DFT results

Compound & System & Theory & Remark & Result \\
\hline
an O vacancy with added N near the interface of amorphous Al2O3 on amorphous InGaZnO4 & 2.4 Å into the amorphous InGaZnO4 from interface 1 & HSE06 hybrid DFT & one site in one model; the glass itself may hold the carrier; includes a wider rearrangement of the stack; this method missed its lab check & E$_{t}$ − E$_{v}$ (+1/-1), a-InGaZnO$_{4}$ 1.89 eV \\
extra O atom at an interstitial site near the amorphous SiO$_{2}$/amorphous InGaZnO$_{4}$ interface & depth of 1.6 Å in amorphous SiO$_{2}$ from interface 2, 2 O neighbor(s) in charge state +2, 2 Si neighbor(s) in charge state -2 & r2SCAN meta-GGA & one site in one model; one charge is only metastable; not converged with the cell's size; its depth differs with its charge; the same calculation in HSE06 missed its lab check & E$_{t}$ − E$_{v}$ (+1/0), a-InGaZnO$_{4}$ -1.28 eV \\